Computed values

ωB97M-V/SMD//B3LYP-D4 gives the reaction of the HF2⁻ ion with GeH(SiH3)(OH)-H (a cluster model of SiGe) in water that breaks the Ge-H bond (3 additional explicit H₂O, etchant at 1 mol L⁻¹, associative reaction path) (remark: this method missed its lab check; ωB97M-V's barriers for Ge and SiGe are far above those from measured etch rates) a ΔG‡(25 °C, largest rise from reactants or any earlier minimum) of 115.3 kJ mol⁻¹, a log10 of the Eyring rate constant per bond (s⁻¹) at 25 °C and 1 M etchant of -7.4 and a log10 of the bimolecular Eyring rate constant per bond (L mol⁻¹ s⁻¹, 25 °C, dilute limit) of -7.4.
ωB97M-V/C-PCM//B3LYP-D4 gives the aqueous cleavage of the Si-O bond of C8H24O4Si4 (SMILES C[Si]1(C)O[Si](C)(C)O[Si:1](C)(C)[O:2][Si](C)(C)O1, between its mapped atoms) by acid hydrolysis with H3O⁺ (3 additional explicit H₂O, etchant at 1 mol L⁻¹, associative reaction path) (remark: this method missed its lab check; probably too high, as the hydronium must stay beside the bond) a ΔG‡(25 °C, largest rise from reactants or any earlier minimum) of 99.5 kJ mol⁻¹ and a log10 of the Eyring rate constant per bond (s⁻¹) at 25 °C and 1 M etchant of -4.6.
ωB97M-V/C-PCM//B3LYP-D4 gives Ge–Si bond oxidation in GeH2(SiH3)-SiH3 (SiGe model cluster) by aqueous ClO⁻ (1 M etchant, 3 extra explicit solvent waters, competing path to the lowest found, oxidation in multiple steps) (remark: this method missed its lab check; ωB97M-V's barriers for Ge and SiGe are far above those from measured etch rates) a ΔG‡(25 °C, largest rise from reactants or any earlier minimum) of 54.2 kJ mol⁻¹.
LC-ωPBE-D3(BJ)/SMD//B3LYP-D4 predicts that the HF-aided aqueous reaction of water with the SiO2 model cluster Si(OSiH3)2F-OSiH3 that breaks the Si–O bond (microsolvated by 3 extra waters, 1 mol/L etchant, associative route, not the most favorable path found) (remark: this method missed its lab check) has a ΔG‡(25 °C, largest rise from reactants or any earlier minimum) of 68.0 kJ mol⁻¹.
LC-ωPBE-D3(BJ)/SMD//B3LYP-D4 gives the aqueous cleavage of the Si-N bond of Si(OSi(OH)3)(OH)2-NHSiH3 (a cluster model of nitride with silica on it) by HF with H3O⁺ (reactants plus 3 explicit H2O, preformed etchant complex conc. 1 M, associative mechanism) (remark: this method missed its lab check; ωB97M-V's Si-N barriers are far below those from measured etch rates) a ΔG‡(25 °C, largest rise from reactants or any earlier minimum) of 33.5 kJ mol⁻¹ and a log10 of the Eyring rate constant per bond (s⁻¹) at 25 °C and 1 M preassociated etchant of 6.9.
ωB97M-V/C-PCM//B3LYP-D4 predicts that the aqueous cleavage of the Si-H bond of Si(SiH3)(PH2)(OH)-H (a cluster model of silicon with phosphorus) by OH⁻ (microsolvated by 3 extra waters, 1 mol/L etchant, associative route, not the most favorable path found) (remark: this method missed its lab check) has a ΔG‡(25 °C, largest rise from reactants or any earlier minimum) of 55.5 kJ mol⁻¹.
LC-ωPBE-D3(BJ)/SMD//B3LYP-D4 predicts that water attack in the aqueous phase that breaks the Si–Si bond of Si(OH)F-Si on a (100)-type edge of a ten-atom silicon cage passivated with hydrogen (alternative associative route rather than the lowest found, in neat water with 3 additional explicit waters) (remark: this method missed its lab check) has a ΔG‡(25 °C, largest rise from reactants or any earlier minimum) of 88.9 kJ mol⁻¹.
r2SCAN-D4/SMD//B3LYP-D4 predicts that the aqueous cleavage of the Si-O bond of Si(OH)-O at a corner of the cube Si8O12, whose other corners bear H (a cluster model of SiO2) by HF2⁻ (3 additional explicit H₂O, etchant at 1 mol L⁻¹, associative reaction path) (remark: this method missed its lab check) has a ΔG‡(25 °C, largest rise from reactants or any earlier minimum) of 45.8 kJ mol⁻¹ and a log10 of the Eyring rate constant per bond (s⁻¹) at 25 °C and 1 M etchant of 4.8.
PBE0-D3(BJ)/SMD//B3LYP-D4 predicts that the aqueous cleavage of the Sc-O bond of Sc(OH)F(H2O)-OSc(OH)2(H2O) (a cluster model of Sc2O3) by acid hydrolysis with H3O⁺ (3 further explicit waters, etchant at 1 mol/L, hydrolysis) (remark: this method missed its lab check; the metal has fewer neighbors than in many solids, so may react far more easily than its film; the metal may hold too few waters; ωB97M-V's barriers on metals are below measured ones; forms with a further bridge, which can be much lower, were left out) has a ΔG‡(25 °C, largest rise from reactants or any earlier minimum) of 50.1 kJ mol⁻¹ and a log10 of the Eyring rate constant per bond (s⁻¹) at 25 °C and 1 M etchant of 4.0.
ωB97M-V/SMD//B3LYP-D4 predicts that the aqueous cleavage of the Si-N bond of Si(NH2)3-NH2 (a cluster model of silicon nitride) by water (helped by NH4⁺) (microsolvated by 3 extra waters, 1 mol/L etchant, associative route, not the most favorable path found) (remark: this method missed its lab check; ωB97M-V's Si-N barriers are far below those from measured etch rates) has a ΔG‡(25 °C, largest rise from reactants or any earlier minimum) of 46.0 kJ mol⁻¹.
LC-ωPBE-D3(BJ)/SMD//B3LYP-D4 gives HF attack on a GeH2(OH)-SnH3 cluster representing GeSn with Ge–Sn bond rupture in aqueous medium (3 additional explicit H₂O, etchant at 1 mol L⁻¹, associative reaction path) (remark: this method missed its lab check) a ΔG‡(25 °C, largest rise from reactants or any earlier minimum) of 125.3 kJ mol⁻¹ and a log10 of the Eyring rate constant per bond (s⁻¹) at 25 °C and 1 M etchant of -9.2.
PBE0-D3(BJ)/SMD//B3LYP-D4 predicts that the aqueous oxidation of the Si-Si bond of Si(OH)-Si at a corner of a ten-atom cage cut from silicon and capped with H, as on a (111) face (a cluster model of silicon) by peracetic acid (reactants plus 3 explicit H2O, etchant conc. 1 M, multistep oxidative route) (remark: this method missed its lab check) has a ΔG‡(25 °C, largest rise from reactants or any earlier minimum) of 81.4 kJ mol⁻¹ and a log10 of the Eyring rate constant per bond (s⁻¹) at 25 °C and 1 M etchant of -1.5.
ωB97M-V/SMD//B3LYP-D4 predicts that the aqueous cleavage of the Si-Si bond of SiH2(SiH3)-SiH3 (a cluster model of silicon) by HF (3 further explicit waters, etchant at 1 mol/L, direct path with no adduct) (remark: this method missed its lab check) has a ΔG‡(25 °C, largest rise from reactants or any earlier minimum) of 103.8 kJ mol⁻¹, a log10 of the Eyring rate constant per bond (s⁻¹) at 25 °C and 1 M etchant of -5.4 and a log10 of the bimolecular Eyring rate constant per bond (L mol⁻¹ s⁻¹, 25 °C, dilute limit) of -5.4.
ωB97M-V/SMD//B3LYP-D4 gives the aqueous cleavage of the Ta-N bond of TaO(OH)2-NHTaO(OH)2 (a cluster model of the oxidised surface of a nitride of Ta) by H3PO4 (3 further explicit waters, etchant at 1 mol/L, an alternative to the lowest path found, a path on which the metal first binds the new group) (remark: this method missed its lab check; the metal has fewer neighbors than in many solids, so may react far more easily than its film; the metal may hold too few waters; ωB97M-V's barriers on metals are below measured ones; forms with a further bridge, which can be much lower, were left out) a ΔG‡(25 °C, largest rise from reactants or any earlier minimum) of 69.6 kJ mol⁻¹.
ωB97M-V/C-PCM//B3LYP-D4 predicts that the aqueous cleavage of the Si-O bond of SiF-O at a corner of the cube Si8O12, whose other corners bear H (a cluster model of SiO2) by water (associative mechanism, in pure water, 3 extra water molecules treated explicitly) (remark: this method missed its lab check) has a ΔG‡(25 °C, largest rise from reactants or any earlier minimum) of 67.8 kJ mol⁻¹ and a log10 of the pseudo-first-order Eyring rate constant per bond in s⁻¹ at 25 °C in pure water of 0.9.
LC-ωPBE-D3(BJ)/SMD//B3LYP-D4 predicts that the aqueous cleavage of the Si-Si bond of SiF-Si under the dimer of a nine-atom cage cut from Si(100) and capped with H (a cluster model of silicon) by HF (microsolvated by 3 extra waters, 1 mol/L etchant, associative route, not the most favorable path found) (remark: this method missed its lab check; the vibrations don't confirm a saddle) has a ΔG‡(25 °C, largest rise from reactants or any earlier minimum) of 107.5 kJ mol⁻¹.
ωB97M-V/SMD//B3LYP-D4 predicts that aqueous-phase Si–N bond breaking by H3PO4 in silicon nitride modeled by the Si(NH2)(OH)2-N(SiH3)2 cluster (3 additional explicit H₂O, etchant at 1 mol L⁻¹, associative reaction path) (remark: this method missed its lab check; probably overstates the barrier, as another protonated group would leave first; ωB97M-V's Si-N barriers are far below those from measured etch rates) has a ΔG‡(25 °C, largest rise from reactants or any earlier minimum) of 47.9 kJ mol⁻¹, a log10 of the Eyring rate constant per bond (s⁻¹) at 25 °C and 1 M etchant of 4.4 and a log10 of the bimolecular Eyring rate constant per bond (L mol⁻¹ s⁻¹, 25 °C, dilute limit) of 8.2.
ωB97M-V/SMD//B3LYP-D4 gives the aqueous Ga–Sb oxidation reaction between H2O2 and the GaCl2(H2O)–SbH2 molecular cluster model of GaSb (reactants plus 3 explicit H2O, etchant conc. 1 M, multistep oxidative route) (remark: this method missed its lab check; B3LYP-D4 and ωB97M-V disagree, so the saddle may be misplaced; probably too high, as this functional overestimates saddles with a long O-O bond; the metal has fewer neighbors than in many solids, so may react far more easily than its film; the metal may hold too few waters; ωB97M-V's barriers on metals are below measured ones) a ΔG‡(25 °C, largest rise from reactants or any earlier minimum) of 111.2 kJ mol⁻¹ and a log10 of the Eyring rate constant per bond (s⁻¹) at 25 °C and 1 M etchant of -6.7.
LC-ωPBE-D3(BJ)/SMD//B3LYP-D4 gives the splitting of GeF3-H at the Ge-H bond by F⁻ under aqueous conditions (1 M etchant plus 3 more explicit water molecules, associative channel, second alternative to the lowest channel identified) (remark: this method missed its lab check; rough, as a constrained structure stands in for a saddle; ωB97M-V's barriers for Ge and SiGe are far above those from measured etch rates) a ΔG‡(25 °C, largest rise from reactants or any earlier minimum) of 96.1 kJ mol⁻¹.
ωB97M-V/SMD//B3LYP-D4 predicts that the aqueous cleavage of the Ga-O bond of Ga(OH)2(H2O)-OSn(OH)3 (a cluster model of an oxide of In, Ga, Zn or Sn, such as IGZO or ITO) by acid hydrolysis with H3O⁺ (hydrolysis in 1 M etchant with 3 extra explicit solvent waters) (remark: this method missed its lab check; the metal has fewer neighbors than in many solids, so may react far more easily than its film; the metal may hold too few waters; ωB97M-V's barriers on metals are below measured ones; forms with a further bridge, which can be much lower, were left out) has a ΔG‡(25 °C, largest rise from reactants or any earlier minimum) of 53.8 kJ mol⁻¹ and a log10 of the Eyring rate constant per bond (s⁻¹) at 25 °C and 1 M etchant of 3.4.
ωB97M-V/C-PCM//B3LYP-D4 gives H3PO4 attack on a Ga(OH)2(H2O)-AsH2 cluster representing GaAs with Ga–As bond rupture in aqueous medium (no further explicit waters, etchant at 1 mol/L, a path on which the metal first binds the new group) (remark: this method missed its lab check; the metal has fewer neighbors than in many solids, so may react far more easily than its film; the metal may hold too few waters; ωB97M-V's barriers on metals are below measured ones) a ΔG‡(25 °C, largest rise from reactants or any earlier minimum) of 85.6 kJ mol⁻¹ and a log10 of the Eyring rate constant per bond (s⁻¹) at 25 °C and 1 M etchant of -2.2.
ωB97M-V/SMD//B3LYP-D4 predicts that the aqueous-phase hydrolysis of the Ge-Si linkage by water in the GeH(SiH3)(OH)-SiH3 cluster representing SiGe (3 further explicit waters, in pure water, a second alternative to the lowest path found, direct path with no adduct) (remark: this method missed its lab check; ωB97M-V's barriers for Ge and SiGe are far above those from measured etch rates) has a ΔG‡(25 °C, largest rise from reactants or any earlier minimum) of 169.0 kJ mol⁻¹.
LC-ωPBE-D3(BJ)/SMD//B3LYP-D4 gives the aqueous Si(OH)3-OSi(OH)3 + HF2⁻ reaction (Si–O cleavage, SiO2 cluster model) (microsolvated by 4 extra waters, 1 mol/L etchant, associative route, not the most favorable path found) (remark: this method missed its lab check) a ΔG‡(25 °C, largest rise from reactants or any earlier minimum) of 44.6 kJ mol⁻¹.
r2SCAN-D4/SMD//B3LYP-D4 gives the GeF3-GeH3 + CH3COOOH reaction (aqueous Ge-Ge oxidation, cluster model of Ge) (reactants plus 3 explicit H2O, etchant conc. 1 M, multistep oxidative route) (remark: this method missed its lab check; B3LYP-D4 and ωB97M-V disagree, so the saddle may be misplaced; ωB97M-V's barriers for Ge and SiGe are far above those from measured etch rates) a ΔG‡(25 °C, largest rise from reactants or any earlier minimum) of 43.6 kJ mol⁻¹ and a log10 of the Eyring rate constant per bond (s⁻¹) at 25 °C and 1 M etchant of 5.2.